Computed values

Se (selenium) (C2/m) | r2SCAN+D3(BJ) | minimum first-shell distance around Se: 2.157 angstrom | largest Se–ligand distance in the first coordination shell: 2.160 angstrom
Cd3Hg3Se2Te4 (Cm) | r²SCAN | minimum first-shell distance around Se: 2.663 angstrom | largest Se–ligand distance in the first coordination shell: 2.723 angstrom
pyrite-type palladium diselenide, (001) in-plane biaxial strain of +2.25%, no out-of-plane cell relaxation | PBEsol (remark: doubtful: the k-mesh, or the interpolation on it, may be too coarse) | minimum first-shell distance around Se: 2.446 angstrom
Cd4Zn2SeS3Te2 (C2) | HSE06 | minimum first-shell distance around Se: 2.514 angstrom | largest Se–ligand distance in the first coordination shell: 2.652 angstrom